Simulation summary

Ga1 Ge1 Nb1 [Cmcm, No. 63], (010)-oriented surface, sites: 2 / RPA, on RPBE's structures / CO adsorption energy (RPA) -0.97 eV
Pt3 Re1 [R-3m, No. 166], (0001)-oriented surface, sites: 2 / RPA, on RPBE's structures / CO adsorption energy (RPA) -1.07 eV